Compound  Case  Theory  Remark  Result
amorphous InGaZnO4  O atom (bonded to 2 In and 2 Zn; 3.32 Å from the defect) at interstitial H (charge -1; as a hydroxyl; nearest metals Ga at 2.4 Å, Ga at 2.5 Å, Zn at 2.8 Å, Ga at 2.9 Å and Ga at 3.1 Å)  HSE06 on r²SCAN geometries  such values missed their lab check; a learned potential made the glass; metals trap two of the electrons, and in HSE06 such forms are almost never as stable as charge +1  oxygen-17 quadrupolar coupling C_Q 2.53 MHz
α-quartz silica  Pt in an interstitial position, in its lowest form at each charge  DFT-r2SCAN  not checked against measurements  algebraically smallest eigenvalue of P_ij, the elastic dipole tensor, in the 0 charge state (positive if the crystal expands) 1.0 eV; intermediate eigenvalue of the elastic dipole tensor in charge state 0 (positive for lattice expansion) 6.3 eV; maximum eigenvalue of the elastic dipole tensor P_ij for q = 0 (positive = expansive) 8.9 eV